Computed values

## 4H-SiC in P6_3mc, no. 186, tantalum substituting for silicon (Ta(Si)), 4H phase, silicon k position, q = +1, 1×10²⁶ defects/m³, orientation-averaged, no scattering by free electrons or holes
PBEsol (partly with r²SCAN force constants) + T-matrix and Boltzmann transport results
remark: the same calculation in r2SCAN missed its lab check on dopants that give free carriers; the defect's scattering is probably a little low; from a small supercell, whose images affect the defect strongly
lattice thermal conductivity at 300 K with a boundary scattering length of 20 nm: 24.7 W m⁻¹ K⁻¹
lattice thermal conductivity at 300 K with a boundary scattering length of 100 nm: 50.3 W m⁻¹ K⁻¹
lattice thermal conductivity at 300 K with a boundary scattering length of 1000 nm: 74.6 W m⁻¹ K⁻¹